Simulation summary

## gaseous GaCl(NH2), name: amidochlorogallium
ωB97X-D3(BJ) results
zero-point vibrational energy: 0.705 eV
smallest harmonic wavenumber: 148 cm⁻¹
largest harmonic wavenumber: 3712 cm⁻¹

## the reaction N2H4* + Cl* → NH2NH* + HCl* on Cu(111)
harmonic transition-state theory on optB88-vdW//rev-vdW-DF2 results
remark: the same calculation in rev-vdW-DF2 missed its lab check on barriers; a lower minimum than the products' lies just after the saddle
300 °C reverse rate constant per site at unit coverages, log10(k/s⁻¹): 11.9